Computed values

At the PBEsol0 level, CdBaO2 [P3_121] (at the lattice parameters of BaZnO2) shows a calculated min. direct gap of 4.100 eV. According to HSE03, Ba4SSe3 [P4/mmm] has a calculated min. direct gap of 2.632 eV, a harmonic mean of the directional hole effective masses of 0.528 m_e, a G_VRH of 23.21 GPa, a Young's modulus E in the Hill approximation of 58.13 GPa, a C11 of 68.23 GPa and a C12 of 33.75 GPa. At the HSE06@PBE level, Al2Ru [Fddd] shows a calculated min. direct gap of 1.734 eV. At the DSH+SOC level, TaScN2O [Ima2] shows a calculated min. direct gap of 2.345 eV. At the optB86b-vdW level, Cd3Mg2Se5 [I-4m2] (+1% (001) biaxial strain, out-of-plane dimension fixed) shows a calculated min. direct gap of 1.149 eV. At the optB88-vdW level, CsRbSbF5 [Amm2] (-1.6% biaxial strain in the (100) plane) shows a calculated min. direct gap of 4.872 eV. At the hybrid DFT (HSE06) level, BiScSe3 [P2_1/m] shows a calculated min. direct gap of 1.899 eV. At the TPSSh level, SrCa2N2 [P-3m1] shows a calculated min. direct gap of 2.557 eV.